First-principles data

Task: estimate the r2SCAN meta-GGA result for a self-supporting film (orientation (110), thickness 0.68 nm) of Ir (iridium) (Fm-3m) (slab of 5 atomic layers, ordered O adlayer (9.5 atoms/nm²) on the top surface, 300 K, transport along [1-10]) (remark: not checked against measurements).
Answer: ballistic Landauer conductance per width 10.2 G₀/nm, Sharvin conductance per unit area 1.16 ×10¹⁵ S/m², ballistic conductance per unit area normalised by its bulk value 0.580 and σ/σ_bulk (same constant τ) 0.349